Simulation summary

amorphous Si3N4 with 4.3 F and 4.3 NH per nm², reaction F* + Hf(OtBu)4 → OtBu* + HfF(OtBu)3 (Hf(OtBu)4 = tetrakis(tert-butoxo)hafnium), 1.16 nm² cell, gas at 10 Pa by transition-state theory on optB88-vdW//r2SCAN+rVV10 (remark: r2SCAN+rVV10 missed its lab check on sticking probabilities; crowded by its periodic images; its edge-sharing tetrahedra may be unusually reactive; one patch of a glass that a learned potential made; the slab has a lower form; with estimated vibrations) → log10 of the first-order rate constant for reaction of the adsorbed species, in s⁻¹, at 250 °C -0.7
bare Ru(0001), reaction HfCpCl3 → Hf(C5H5)Cl2* + Cl* (HfCpCl3 = trichloro(cyclopentadienyl)hafnium) at a full inhibitor layer of acetylacetone (enol) (bound by Hacac → C5H7O2* + ½ H2; 2.5 per nm²), 1.57 nm² cell, gas at 10 Pa by transition-state theory on r2SCAN+rVV10 (remark: not checked against measurements; from a constrained structure, not a true saddle; the inhibitors move aside, over an unknown barrier; the top may be a constrained point on the way into the layer; with estimated vibrations) → log10 of the first-order rate constant for reaction of the adsorbed species, in s⁻¹, at 250 °C 1.1
m-HfO2(-111) with surface hydroxyls present as bridging OH (2.3 nm⁻²) and terminal OH (2.3 nm⁻²), reaction O-H* + HfCl4 → O-HfCl3* + HCl at a full inhibitor layer of (dimethylamino)trimethylsilane (bound by SiMe3(NMe2) + H* → SiC3H9* + C2H7N; 3.1 per nm²), 1.31 nm² supercell, gas pressure 10 Pa by transition-state theory on optB88-vdW//r2SCAN+rVV10 (remark: not checked against measurements; a higher saddle may lie on the way; an unconfirmed saddle; with estimated vibrations) → log10 of the first-order rate constant for reaction of the adsorbed species, in s⁻¹, at 250 °C -17.7
bare W(110), reaction Hf(NMe2)4 → C8H23HfN4* + H* (by C-H scission; Hf(NMe2)4 = tetrakis(dimethylamido)hafnium) at a full inhibitor layer of imidazole (bound by imidazole → C3H3N2* + ½ H2; 6.1 per nm²), 1.48 nm² cell, gas at 10 Pa by transition-state theory on rev-vdW-DF2//r2SCAN+rVV10 (remark: not checked against measurements; from a constrained structure, not a true saddle; the inhibitors move aside, over an unknown barrier; with estimated vibrations) → log10 of the first-order rate constant for reaction of the adsorbed species, in s⁻¹, at 250 °C -21.4
4H-SiC(0001) surface with one OH group bonded to each topmost Si, reaction O-H* + HfCp(NMe2)3 → O-Hf(NMe2)3* + CpH (HfCp(NMe2)3 = (cyclopentadienyl)tris(dimethylamido)hafnium), 0.98 nm² supercell, gas pressure 10 Pa by transition-state theory on optB88-vdW//r2SCAN+rVV10 (remark: r2SCAN+rVV10 missed its lab check on sticking probabilities; on the hexagonally stacked one of this polytype's two terraces; the saddle may be that of another motion; with estimated vibrations) → log10 of the first-order rate constant for reaction of the adsorbed species, in s⁻¹, at 250 °C -5.8
clean TiN (100) facet, reaction LaCp3 → La(C5H5)2* + C5H5* (LaCp3 = tris(cyclopentadienyl)lanthanum) at a full inhibitor layer of aniline (bound by aniline → C6H6N* + ½ H2; 4.5 per nm²), 1.78 nm² supercell, gas pressure 10 Pa by transition-state theory on optB88-vdW//r2SCAN+rVV10 (remark: not checked against measurements; a surface atom is drawn up, over an unknown barrier; from a constrained structure, not a true saddle; its electronic state is in doubt; with estimated vibrations) → log10 of the first-order rate constant for reaction of the adsorbed species, in s⁻¹, at 250 °C -62.7
Si(100)-(2×1):H with one H per dimer atom, reaction Si-H* + SnCl4 → Si-SnCl3* + HCl, 1.18 nm² supercell, gas pressure 10 Pa by transition-state theory on optB88-vdW//r2SCAN+rVV10 (remark: r2SCAN+rVV10 missed its lab check on sticking probabilities; an approximate top, which may be no true saddle) → log10 of the first-order rate constant for reaction of the adsorbed species, in s⁻¹, at 250 °C 2.6
uncovered cubic TaN(100) in a distorted form, reaction Ru(dmbd)(CO)3 → RuC9H10O3* (in which its C bonds to the surface's N; Ru(dmbd)(CO)3 = tricarbonyl(2,3-dimethylbutadiene)ruthenium), 1.54 nm² supercell, gas pressure 10 Pa by transition-state theory on rev-vdW-DF2//r2SCAN+rVV10 (remark: this method missed its lab check on sticking probabilities; a structure isn't fully relaxed; includes a rearrangement of the surface; its electronic state is in doubt; the adsorbed molecule has a nearly broken bond; the ideal slab's distortion is peculiar to this cell; with estimated vibrations) → log10 of the first-order rate constant for reaction of the adsorbed species, in s⁻¹, at 250 °C 2.4
methylated amorphous SiO2 as a model for SiOCH, with 2.8 Si–CH3 nm⁻² and 1.4 OH nm⁻², reaction O-H* + Ru(EtCp)(dmpd) → O-Ru(EtCp)* + Hdmpd (Ru(EtCp)(dmpd) = (2,4-dimethylpentadienyl)(ethylcyclopentadienyl)ruthenium) at a full inhibitor layer of bis(dimethylamino)dimethylsilane (bound by SiMe2(NMe2)2 + H* → SiC4H12N* + C2H7N; 0.7 per nm²), 1.45 nm² supercell, gas pressure 10 Pa by transition-state theory on rev-vdW-DF2//r2SCAN+rVV10 (remark: not checked against measurements; a spectator ligand has slipped on or left its metal; from a constrained structure, not a true saddle; one patch of a glass that a learned potential made; the slab may have a lower form; the top may be a constrained point on the way into the layer; with estimated vibrations) → log10 of the first-order rate constant for reaction of the adsorbed species, in s⁻¹, at 250 °C -3.4, log10 of the backward rate constant (s⁻¹) at 250 °C 5.9
amorphous Al2O3 with 7.2 OH per nm², reaction [C6H6N]* + GaCl3 → Cl* + [C6H6N]GaCl2 at a full inhibitor layer of aniline (bound by aniline + OH* → C6H6N* + H2O; 4.5 per nm²), 1.11 nm² cell, gas at 10 Pa by transition-state theory on HSE06-D3(BJ)//r2SCAN+rVV10 (remark: not checked against measurements; an unconfirmed saddle; one patch of a glass that a learned potential made; the slab has a lower form; with estimated vibrations) → log10 of the first-order rate constant for reaction of the adsorbed species, in s⁻¹, at 250 °C -4.2
clean (0001) surface of cobalt, reaction MoCl5 → MoCl4* + Cl* at a full inhibitor layer of ethanol (bound by EtOH → C2H5O* + ½ H2; 5.4 per nm²), 1.47 nm² supercell, gas pressure 10 Pa by transition-state theory on rev-vdW-DF2//r2SCAN+rVV10 (remark: not checked against measurements; from a constrained structure, not a true saddle; the adsorbed precursor is ionized, so this holds only at about one per cell; the top may be a constrained point on the way into the layer; with estimated vibrations) → log10 of the first-order rate constant for reaction of the adsorbed species, in s⁻¹, at 400 °C 7.9
Ge(100)-(2×1), with one H on each dimer atom, reaction B2H6 → B2H5* + H* (with further changes of bonds), 1.28 nm² cell, gas at 10 Pa by transition-state theory on optB88-vdW//r2SCAN+rVV10 (remark: r2SCAN+rVV10 missed its lab check on sticking probabilities; a lower path may exist; with estimated vibrations) → log10 of the first-order rate constant for reaction of the adsorbed species, in s⁻¹, at 250 °C -13.9
amorphous WO3 surface bearing 4.1 OH groups per square nanometer, a model of the native oxide on W metal, reaction Mo(cht)(CO)3 → C10H7MoO3* + H* (by C-H scission; Mo(cht)(CO)3 = tricarbonyl(cycloheptatriene)molybdenum), 1.46 nm² supercell, gas pressure 10 Pa by transition-state theory on rev-vdW-DF2//r2SCAN+rVV10 (remark: this method missed its lab check on sticking probabilities; a higher saddle may lie on the way; an unconfirmed saddle; an upper limit; one patch of a glass that a learned potential made; with estimated vibrations) → log10 of the first-order rate constant for reaction of the adsorbed species, in s⁻¹, at 250 °C -6.6
H-covered Si0.5Ge0.5(100)-(2×1) in which both atoms of every dimer carry one H each, reaction Si-H* + MoOCl4 → Si-Cl* + MoHOCl3, 1.22 nm² supercell, gas pressure 10 Pa by transition-state theory on HSE06-D3(BJ)//r2SCAN+rVV10 (remark: r2SCAN+rVV10 missed its lab check on sticking probabilities; a higher saddle may lie on the way; a lower path may exist; an electron probably moves on adsorption; its electronic state is in doubt; one random arrangement of the alloy) → log10 of the first-order rate constant for reaction of the adsorbed species, in s⁻¹, at 250 °C 6.4
clean NiAl (110) facet, reaction Hf(MeCp)2Me(OMe) → Hf(MeCp)2(OMe)* + Me* (Hf(MeCp)2Me(OMe) = methoxo(methyl)bis(methylcyclopentadienyl)hafnium), 0.92 nm² supercell, gas pressure 10 Pa by transition-state theory on optB88-vdW//r2SCAN+rVV10 (remark: r2SCAN+rVV10 missed its lab check on sticking probabilities; with estimated vibrations) → log10 of the first-order rate constant for reaction of the adsorbed species, in s⁻¹, at 250 °C -0.2
amorphous Ta2O5 with 4.7 OH per nm², reaction Mo(MeCp)(CO)2(NO) → Mo(CO)2(NO)* + MeCp* (Mo(MeCp)(CO)2(NO) = dicarbonyl(methylcyclopentadienyl)(nitrosyl)molybdenum), 1.27 nm² cell, gas at 10 Pa by transition-state theory on ωB97M-V//r2SCAN+rVV10 (remark: r2SCAN+rVV10 missed its lab check on sticking probabilities; one patch of a glass that a learned potential made; the saddle may be that of another motion; the slab has a lower form; with estimated vibrations) → log10 of the first-order rate constant for reaction of the adsorbed species, in s⁻¹, at 250 °C -7.5
hydroxylated monoclinic ZrO2(-111), with 4.5 bridging OH per nm², carrying the product of O-H* + Ru(PhEt)(Et-chd) → O-Ru(PhEt)(Et-chd·H)*, reaction Ru(PhEt)(Et-chd·H)* + H2 → Ru(Et-chd·H)(H2)* + PhEt (with further changes of bonds, with the co-reactant's H-H bond parted), 1.33 nm² cell, gas at 10 Pa by transition-state theory on ωB97M-V//r2SCAN+rVV10 (remark: not checked against measurements; a lower path may exist; an unconfirmed saddle; other bonds change too; the saddle may be that of another motion; with estimated vibrations) → log10 of the first-order rate constant for reaction of the adsorbed species, in s⁻¹, at 250 °C -2.2
amorphous MoO3 surface bearing 4.1 OH groups per square nanometer, a model of the native oxide on Mo metal, reaction O-H* + Ru(EtCp)2 → O-Ru(EtCp)* + EtCpH (Ru(EtCp)2 = bis(ethylcyclopentadienyl)ruthenium) at a full inhibitor layer of bis(dimethylamino)dimethylsilane (bound by SiMe2(NMe2)2 + H* → SiC4H12N* + C2H7N; 2.0 per nm²), less one molecule per cell,, 1.46 nm² supercell, gas pressure 10 Pa by transition-state theory on rev-vdW-DF2//r2SCAN+rVV10 (remark: not checked against measurements; from a constrained structure, not a true saddle; one patch of a glass that a learned potential made; the adsorbed precursor is ionized, so this holds only at about one per cell; with estimated vibrations) → log10 of the first-order rate constant for reaction of the adsorbed species, in s⁻¹, at 250 °C -4.2
hydroxylated rutile-type SnO2(110) with 4.7 μ1-OH and 4.7 μ2-OH per nm², reaction O-H* + HfCp(NMe2)3 → O-Hf(NMe2)3* + CpH (with further changes of bonds; HfCp(NMe2)3 = (cyclopentadienyl)tris(dimethylamido)hafnium), 1.29 nm² supercell, gas pressure 10 Pa by transition-state theory on rev-vdW-DF2//r2SCAN+rVV10 (remark: this method missed its lab check on sticking probabilities; a higher saddle may lie on the way; a lower path may exist; an electron probably moves on adsorption; sensitive to the slab's thickness; with estimated vibrations) → log10 of the first-order rate constant for reaction of the adsorbed species, in s⁻¹, at 250 °C 0.3
clean (111) surface of copper, reaction [C4H9S]* + Ru(EtCp)(dmpd) → dmpd* + [C4H9S]Ru(EtCp) (Ru(EtCp)(dmpd) = (2,4-dimethylpentadienyl)(ethylcyclopentadienyl)ruthenium) at a full inhibitor layer of butanethiol (bound by BuSH → C4H9S* + ½ H2; 6.1 per nm²), less one molecule per cell,, 1.48 nm² supercell, gas pressure 10 Pa by transition-state theory on optB88-vdW//r2SCAN+rVV10 (remark: not checked against measurements; an inhibitor lifts off the surface, over an unknown barrier; from a constrained structure, not a true saddle; its electronic state is in doubt; with estimated vibrations) → log10 of the first-order rate constant for reaction of the adsorbed species, in s⁻¹, at 250 °C -31.1
molybdenum (110) surface with an ordered (2×1) oxygen adlayer in three-fold hollows at half-monolayer coverage, reaction [C6H5N]H* + Hf(NMe2)4 → [C6H5N]Hf(NMe2)3* + HNMe2 (Hf(NMe2)4 = tetrakis(dimethylamido)hafnium) at a full inhibitor layer of aniline (bound by aniline → C6H6N* + ½ H2; 3.9 per nm²), less one molecule per cell,, 1.82 nm² supercell, gas pressure 10 Pa by transition-state theory on optB88-vdW//r2SCAN+rVV10 (remark: not checked against measurements; from a constrained structure, not a true saddle; with estimated vibrations) → log10 of the first-order rate constant for reaction of the adsorbed species, in s⁻¹, at 250 °C -9.9
clean (111) surface of platinum, reaction Ru(EtCp)(NC4H4) → Ru(NC4H4)* + EtCp* (Ru(EtCp)(NC4H4) = (ethylcyclopentadienyl)(pyrrolyl)ruthenium), 1.07 nm² supercell, gas pressure 10 Pa by transition-state theory on optB88-vdW//r2SCAN+rVV10 (remark: r2SCAN+rVV10 missed its lab check on sticking probabilities; a lower, reacted state exists; crowded by its periodic images; its electronic state is in doubt; with estimated vibrations) → log10 of the first-order rate constant for reaction of the adsorbed species, in s⁻¹, at 250 °C 4.7
amorphous Si2N2O (1.7 NH2/nm², 3.4 OH/nm², 3.4 NH/nm²), reaction N-H* + Ru(PhEt)(Et-chd) → N-Ru(Et-chd)(PhEt·H)* (Ru(PhEt)(Et-chd) = (1-ethyl-1,4-cyclohexadiene)(ethylbenzene)ruthenium), 1.18 nm² supercell, gas pressure 10 Pa by transition-state theory on HSE06-D3(BJ)//r2SCAN+rVV10 (remark: r2SCAN+rVV10 missed its lab check on sticking probabilities; a lower path may exist; crowded by its periodic images; its edge-sharing tetrahedra may be unusually reactive; one patch of a glass that a learned potential made; the slab has a lower form; with estimated vibrations) → log10 of the first-order rate constant for reaction of the adsorbed species, in s⁻¹, at 250 °C -8.0